DFT results

crystal & symmetry & functional & density of states within about 0.2 eV of the Fermi level [states/eV per atom] \\
\hline
RhZn2Ga & P63/mmc & r²SCAN+SOC & 0.436 \\